First-principles data

LiRuCl$_{6}$ (R-3) / DFT-HSE06 (remark: not the ground state) / net magnetization 0.38 μ_B/atom
V$_{3}$S$_{3}$SeTe$_{2}$ (Cm), on the lattice of Mo3S3SeTe2 / HSE06+D3(BJ) / net magnetization 0.33 μ_B/atom
SrMn$_{2}$Bi$_{2}$ (P-3m1), on the lattice of CaMn2Bi2 / DFT-PBEsol / net magnetization 1.55 μ_B/atom
VInF$_{3}$ (Pm-3m), -1% biaxial strain in the (111) plane / PBEsol+U / net magnetization 0.00 μ_B/atom
Fe$_{2}$Cu$_{3}$ (I4/mmm) / DFT-HSE06 / net magnetization 1.27 μ_B/atom
Co$_{2}$ZnSn (Fm-3m) / DFT-r2SCAN / net magnetization 0.30 μ_B/atom
GdCuMnGe$_{2}$ (I-4m2) / DFT-PBEsol / net magnetization 2.03 μ_B/atom
inverse Heusler Ti$_{2}$CoSi, on the lattice of Ti2CoGa / DFT (LDA) / net magnetization 0.71 μ_B/atom
Mn$_{10}$PbSi (C2/m) / DFT-PBEsol (remark: doubtful) / net magnetization 0.52 μ_B/atom
NiLi$_{7}$ (Fm-3m), on the lattice of NiAg7 / DFT-r2SCAN / net magnetization 0.01 μ_B/atom
Fe2Si (P-3m1), +1% biaxial strain in the (0001) plane / PBEsol+SOC / net magnetization 0.67 μ_B/atom
BaRuFeSe$_{6}$ (P312) / DFT-PBEsol / net magnetization 0.15 μ_B/atom
half-Heusler ErPtSb / SOGGA11 / net magnetization 0.93 μ_B/atom
TiNbCo$_{6}$ (P4/mmm) / r2SCAN+rVV10 (remark: doubtful) / net magnetization 0.84 μ_B/atom
MnRh (Pm-3m), +1.6% biaxial strain in the (110) plane / DFT-HSE06 / net magnetization 2.52 μ_B/atom
Ca$_{2}$Co$_{2}$AgAuGe$_{4}$ (C222) / DFT-PBEsol (remark: not the ground state) / net magnetization 0.23 μ_B/atom
BaCu3O4 (Cmmm), +3% biaxial strain in the (010) plane, other dimensions held / DFT-r2SCAN / net magnetization 0.12 μ_B/atom
VCrPt$_{4}$ (Pmmm), -3% uniaxial strain along [010] / PBEsol+SOC / net magnetization 0.24 μ_B/atom
YTiCu$_{2}$ (P4/mmm), on the lattice of YTiRu2 / HSE12s / net magnetization 0.38 μ_B/atom
FeSb2 (I4/mcm) / HSEsol / net magnetization 0.96 μ_B/atom
Pt8Ni2ZnHg (I4/mmm) / PBEsol+SOC / net magnetization 0.19 μ_B/atom
GdYMn$_{2}$Fe$_{2}$Si$_{4}$ (C222) / DFT-r2SCAN (remark: doubtful) / net magnetization 1.19 μ_B/atom
CaCoMnGe$_{2}$ (I-4m2), +1.5% biaxial strain in the (001) plane / DFT-r2SCAN / net magnetization 0.99 μ_B/atom
HfIrPtNi (Pmmm), on the lattice of TiIrPtNi / r2SCAN+rVV10 / net magnetization 0.15 μ_B/atom